Calculations on RbCsFCl(1 1 0) in #99 (d_slab = 9.5 Å) with PBE yield an IP of 5.64 eV.

With r2SCAN, we obtain for the (11-20) surface of PbHCl in P63/mmc (7.8 Å film) an IP of 4.55 eV.

With PBE, we obtain for KSbS2(0 0 1) in #15 (d_slab = 8.9 Å) an IP of 4.67 eV.

With PBEsol, we obtain for the (110) surface of chalcopyrite CuAlS2 in I-42d (5.7 Å film) an IP of 5.69 eV.

With PBE, we obtain for ferroelectric orthorhombic HfO2(1 0 0) (d_slab = 7.8 Å) an IP of 7.27 eV.

Calculations on ordered Mg0.5Zn0.5O(11-20) in #160 (d_slab = 6.5 Å) with LDA yield an IP of 5.89 eV.

Calculations on ordered Ga0.5Al0.5As(11-20) in #156 (d_slab = 10.1 Å) with HSE06@PBE yield an IP of 5.63 eV.

Calculations on CsI3(0 0 1) in #62 (d_slab = 5.0 Å) with PBEsol yield an IP of 6.06 eV.